Simulation summary

Formula  Case  Functional  Longest Si–H bond distance [angstrom]  Si–Si interatomic distance [angstrom]
gaseous Si2H5(NiPr2)⁺  doublet, cation of: (diisopropylamino)disilane  ωB97X-D3(BJ)  1.482  2.347